DFT results

zinc-blende cadmium telluride, sodium-on-cadmium substitution next to a vacancy on the cadmium sublattice (NaCd–VCd), charge state -1; DFT (r2SCAN) (remark: such values missed their lab check, which had only other elements); initial-state contribution to the Cd 3d XPS binding-energy shift from the pristine crystal, averaged over 2 atoms 5.8 Å from the defect centre -0.36 eV; initial-state contribution to the Cd 3d XPS binding-energy shift from the pristine crystal, averaged over 2 atoms 6.2 Å from the defect centre -0.37 eV; Cd 3d binding energy shift relative to defect-free bulk in the initial-state approximation (single atom 6.8 Å from the defect centre) -0.38 eV; Cd 3d binding energy shift relative to defect-free bulk in the initial-state approximation (single atom 7.4 Å from the defect centre) 0.29 eV